According to r²SCAN, Sb substituting for Si in Zr3Pd4Ge2Si2 (C2/m) (1 in 6) has a DOS within ~0.4 eV of E_F of 0.349 states/eV per atom.